{"formula": "amorphous Ta2O5 with 4.7 OH per nm²", "case": "Ta atom (in C6H18N3Ta; bonded to 3 N, and to 2 O of the surface) of the adsorbed product of the step O-H* + O-Ta(NMe2)4* → (O)2Ta(NMe2)3* + HNMe2 (earlier: Ta(NMe2)5 binds at O-H and loses NMe2 as HNMe2), coverage 0.79 per nm²", "xc": "PBEsol ΔSCF on r2SCAN+rVV10 geometries", "remark": "its lab check passed, but had no case like this; one small patch, and a learned potential made the glass; the surface is metastable, as it has a lower form; its calibration, in a metal, may not carry over; the product may have lower forms; less sure for a transition metal in a compound", "Ta 4f7/2 BE (vs. E_vac of the adsorbate-free surface, one-point calibration to experiment) [eV]": 29.74}
{"formula": "dimerized Ge(100) (2×1) with a monolayer of H, one on each dimer atom", "case": "Ta atom (in C8H24N4Ta; bonded to 4 N, and to Ge of the surface) of the adsorbed product of the step Ge-H* + Ta(NMe2)5 → Ge-Ta(NMe2)4* + HNMe2, coverage 0.78 per nm²", "xc": "PBEsol ΔSCF on r2SCAN+rVV10 geometries", "remark": "its lab check passed, but had no case like this; its calibration, in a metal, may not carry over; the product may have lower forms; less sure, as electrons probably drifted into a level that the hole pulls down; less sure for a transition metal in a compound", "Ta 4f7/2 BE (vs. E_vac of the adsorbate-free surface, one-point calibration to experiment) [eV]": 29.30}
{"formula": "bare θ-TaN(0001), ending in Ta", "case": "surface Ta atom (bonded to H and 3 N, and to N and C of the adsorbate; level with the adsorbate-free surface's top heavy atom; one of 2 alike) beside reacted SiMe2(NMe2)2 (split into C4H12NSi (on Ta) and C2H6N (on Ta)), coverage 1.12 per nm²", "xc": "RPBE ΔSCF on r2SCAN+rVV10 geometries", "remark": "its lab check passed, but had no case like this; the surface is metastable, as it has a lower form; its calibration, in a metal, may not carry over; other products may be lower", "binding energy of the Ta 4f7/2 photoemission line (zero at the Fermi level, calibrated using one measured line) [eV]": 22.86}
{"formula": "clean Ta(110)", "case": "surface Ta atom (bonded to H and 10 Ta, and to C of the adsorbate; 0.1 Å above the adsorbate-free surface's top heavy atom; one of 2 alike) beside the adsorbed product of the step OMe* → H2C=O* + H* (earlier: OMe is adsorbed alone), coverage 0.81 per nm²", "xc": "PBEsol ΔSCF on r2SCAN+rVV10 geometries", "remark": "the product may have lower forms", "binding energy of the Ta 4f7/2 photoemission line (zero at the Fermi level, calibrated using one measured line) [eV]": 22.03, "Ta 4f7/2 chemical shift referenced to the substrate's own Ta 4f7/2 line [eV]": 0.46}